hexagonal lanthana (P-3m1, #164), F_O–V_La center, charge -3, spin 1/2, on the O site with 4 La at a mean 2.39 Å, about Cs symmetry, nucleus: La with 7 O at 2.35 to 2.80 Å, 3.76 Å from the atom with the most spin, mean of 2 alike
functional: DFT-HSE06
net spin within the atom's Voronoi cell: 0.063 electrons
p contribution to the site's PAW-sphere spin magnetisation: 0.002 electrons
integrated d spin density inside the atomic PAW sphere: 0.027 electrons
f-projected spin magnetization within the atom's PAW sphere: 0.008 electrons

alpha-gallium(III) nitride, Fe_Ga–Sc_Ga center, charge 0, spin 5/2, about C1 symmetry, nucleus: Sc with 4 N at 2.05 to 2.07 Å, part of the defect, 3.21 Å from the atom with the most spin
functional: DFT-HSE06
net spin within the atom's Voronoi cell: 0.022 electrons
s-orbital spin population in the atom's PAW sphere: 0.002 electrons
p contribution to the site's PAW-sphere spin magnetisation: 0.003 electrons
integrated d spin density inside the atomic PAW sphere: 0.020 electrons

zincblende Si0.5Ge0.5, W_i defect, an ordered alloy, charge +1, spin 1/2, about C3v symmetry, nucleus: Si with 4 Ge at 2.40 to 2.41 Å, 6.04 Å from the atom with the most spin, mean of 3 alike
functional: DFT-HSE06
remark: sensitive to the k-mesh
net spin within the atom's Voronoi cell: 0.007 electrons
s-orbital spin population in the atom's PAW sphere: 0.001 electrons
p contribution to the site's PAW-sphere spin magnetisation: 0.003 electrons

β-gallium(III) oxide (C2/m, #12), Al_Ga–Li_Ga center, charge +1, spin 3/2, on the Ga site with 4 O at a mean 1.84 Å and the Ga site with 6 O at a mean 2.00 Å, about C1 symmetry, nucleus: Ga with 4 O at 1.82 to 1.89 Å, 3.64 Å from the atom with the most spin
functional: PBEsol on HSE06 geometries
remark: the ground state is unsure
net spin within the atom's Voronoi cell: -0.004 electrons

4H-silicon carbide, Ti_Si–O_i center, 4H polytype, charge -1, spin 1/2, on the quasi-cubic site of Si, about Cs symmetry, nucleus: Si with 4 C at 1.84 to 1.91 Å, 2.97 Å from the atom with the most spin, mean of 2 alike
functional: DFT-HSE06
remark: this charge is never the stable one; sensitive to the k-mesh
net spin within the atom's Voronoi cell: 0.056 electrons
p contribution to the site's PAW-sphere spin magnetisation: 0.004 electrons
integrated d spin density inside the atomic PAW sphere: 0.011 electrons

low quartz (silicon dioxide), C_Si–Li_i center, charge 0, spin 1/2, about C1 symmetry, nucleus: Si with 4 O at 1.60 to 1.66 Å, 2.69 Å from the atom with the most spin
functional: DFT-HSE06
net spin within the atom's Voronoi cell: 0.003 electrons
s-orbital spin population in the atom's PAW sphere: 0.001 electrons
p contribution to the site's PAW-sphere spin magnetisation: 0.002 electrons
integrated d spin density inside the atomic PAW sphere: 0.001 electrons

HfSiO4 (I41/amd), Ti on Hf's site, charge -2, spin 1, about Cs symmetry, nucleus: Si with 4 O at 1.60 to 1.64 Å, 3.66 Å from the atom with the most spin, mean of 2 alike
functional: PBEsol on HSE06 geometries
net spin within the atom's Voronoi cell: 0.005 electrons

cubic indium(III) phosphide (F-43m, #216), Ga_P defect, charge +3, spin 1/2, about Cs symmetry, nucleus: In with 4 P at 2.53 to 2.63 Å, 3.66 Å from the atom with the most spin, mean of 2 alike
functional: DFT-HSE06
remark: this charge is never the stable one
net spin within the atom's Voronoi cell: 0.003 electrons
s-orbital spin population in the atom's PAW sphere: 0.001 electrons
p contribution to the site's PAW-sphere spin magnetisation: 0.001 electrons